Task: estimate the hybrid DFT (HSE06) result for a (110)-oriented MgNb<sub>2</sub>Rh<sub>3</sub> surface (space group P4/mmm) (8.3 Å thick).
Answer: calculated bandgap energy 0.0 eV

Q: What does DFT-PBEsol give for SrSi2-type barium disilicide?
A: The E<sub>f</sub> is -0.4 eV per atom.
Measurements on BaSi2 (Pnma) find a formation enthalpy of -36.6 kcal/mol (298 K).

Task: estimate the DFT (r2SCAN) result for a Mn<sub>Rh</sub> center (site 1 of 2) in La<sub>8</sub>Rh<sub>5</sub>Co (space group I-4) (1 out of 10).
Answer: electronic DOS in a window of about ±0.4 eV centered on the Fermi energy 0.645 states/eV per atom, spin polarization around the Fermi energy -8.57 %, total magnetic moment per cell 3.647 μB and max. atomic spin moment m<sub>s</sub> 4.106 μB

Task: estimate the DFT-PBEsol result for a Zr<sub>Zn</sub> center in rock salt zinc oxide (1 out of 27).
Answer: substitution energy -2.2 eV

Q: What does HSEsol give for the (100) surface of ZrRuPdGa (space group I-4m2) (6.3 Å film)?
A: The electronic DOS in a window of about ±0.2 eV centered on the Fermi energy is 0.602 states/eV per atom.

Q: What does DFT (r2SCAN) give for a (110)-oriented ordered Hf<sub>0.5</sub>Zr<sub>0.5</sub>Si surface (space group P4/mmm) (8.0 Å thick)?
A: The mean nearest-neighbour (NN) spacing is 2.645 Å, the height difference between the highest and lowest nuclei in the film is 5.711 Å and the minimum distance between any two atoms is 2.583 Å.

Task: estimate the DFT-PBEsol result for the (010) surface of In2Ga2As3Sb (space group Cm) (4.2 Å film).
Answer: surface formation energy 0.4 J m-2

Task: estimate the HSEsol result for a Bi<sub>In</sub> center (site 3 of 3) in Pt<sub>3</sub>In<sub>2</sub> (space group P6<sub>3</sub>/mmc) (1 out of 16).
Answer: electronic DOS in a window of about ±0.4 eV centered on the Fermi energy 0.191 states/eV per atom